DFT results

Within AM05, SrIn2TiO6 [R32] (on the lattice of SrLa2TiO6) is found to have a hole mass (harmonic mean over directions) of 0.888 m_e.